Calculated properties

Crystal & Space group & System & Functional & Remark & Result \\
\hline
GaAs & F-43m & (111)[11-2] shear test under a steady hydrostatic tensile preload of 2 GPa, otherwise free to deform, stress and strain zeroed after preloading & r²SCAN & - & strain enthalpy (at 21% shear strain) 99.6 meV/atom; strain enthalpy (at 24.5% shear strain) 130.0 meV/atom; strain enthalpy (at 28% shear strain) 162.5 meV/atom; strain enthalpy (at 31.5% shear strain) 196.6 meV/atom; strain enthalpy (at 35% shear strain) 231.5 meV/atom; strain enthalpy (at 38.5% shear strain) 266.7 meV/atom \\
CoSi2 & Fm-3m & C1 (fluorite) structure, hydrostatic pressure held at 4 GPa, pulled along [100] with the remaining stresses relaxed to that hydrostatic state, stress and strain zeroed after pressurization & r²SCAN & run without spin, though a magnetic state lies lower at the highest stress; past the first instability in r2SCAN & strain enthalpy (at 60% tensile strain) 1136.1 meV/atom; strain enthalpy (at 62.5% tensile strain) 1207.5 meV/atom; strain enthalpy (at 65% tensile strain) 1278.4 meV/atom; strain enthalpy (at 67.5% tensile strain) 1348.4 meV/atom \\
InP & F-43m & pulled along [111] under a steady isostatic pressure of 4 GPa, otherwise free to deform, stress and strain zeroed after pressurization & r²SCAN & past the first instability in r2SCAN & strain enthalpy (at 17.5% tensile strain) 248.2 meV/atom; strain enthalpy (at 20% tensile strain) 310.7 meV/atom; strain enthalpy (at 22.5% tensile strain) 373.2 meV/atom \\
AlN & P63mc & hexagonal wurtzite, hydrostatic pressure held at 8 GPa, shear in the (0001)[1-100] system, other stresses kept at their hydrostatic values, stress and strain zeroed after pressurization & r²SCAN & - & strain enthalpy (at 1.4% shear strain) 0.8 meV/atom; strain enthalpy (at 3.5% shear strain) 4.8 meV/atom; strain enthalpy (at 7% shear strain) 19.1 meV/atom; strain enthalpy (at 10.5% shear strain) 42.1 meV/atom; strain enthalpy (at 14% shear strain) 72.7 meV/atom; strain enthalpy (at 17.5% shear strain) 109.8 meV/atom \\
Al & Fm-3m & pulled along [100] under a steady isostatic pressure of 4 GPa, otherwise free to deform, stress and strain zeroed after pressurization & r²SCAN & - & strain enthalpy (at 1% tensile strain) 0.6 meV/atom; strain enthalpy (at 2.5% tensile strain) 3.5 meV/atom; strain enthalpy (at 5% tensile strain) 13.3 meV/atom; strain enthalpy (at 7.5% tensile strain) 28.9 meV/atom; strain enthalpy (at 10% tensile strain) 49.6 meV/atom; strain enthalpy (at 12.5% tensile strain) 74.9 meV/atom \\
TaN & P-6m2 & WC prototype, relaxed (0001)[1-100] shear at fixed hydrostatic pressure P = 8 GPa, stress and strain referenced to the unsheared crystal at P & r²SCAN & - & strain enthalpy (at 1.4% shear strain) 1.7 meV/atom; strain enthalpy (at 3.5% shear strain) 10.8 meV/atom; strain enthalpy (at 7% shear strain) 42.8 meV/atom; strain enthalpy (at 10.5% shear strain) 93.7 meV/atom; strain enthalpy (at 14% shear strain) 158.8 meV/atom; strain enthalpy (at 16.4% shear strain) 206.6 meV/atom \\
Ta & Im-3m & pulled along [111] under a steady isostatic pressure of 4 GPa, otherwise free to deform, stress and strain zeroed after pressurization & r²SCAN & the structure may change to another form before the highest stress; past the first instability in r2SCAN & strain enthalpy (at 22.5% tensile strain) 330.8 meV/atom; strain enthalpy (at 25% tensile strain) 395.3 meV/atom; strain enthalpy (at 27.5% tensile strain) 463.8 meV/atom; strain enthalpy (at 30% tensile strain) 535.6 meV/atom; strain enthalpy (at 32.5% tensile strain) 609.4 meV/atom; strain enthalpy (at 35% tensile strain) 684.3 meV/atom \\
Cu & Fm-3m & (111)[11-2] shear test under a steady hydrostatic tensile preload of 2 GPa, otherwise free to deform, stress and strain zeroed after preloading & r²SCAN & - & strain enthalpy (at 13.1% shear strain) 14.9 meV/atom; strain enthalpy (at 14% shear strain) 16.4 meV/atom; strain enthalpy (at 15.8% shear strain) 19.3 meV/atom; strain enthalpy (at 17.5% shear strain) 21.9 meV/atom \\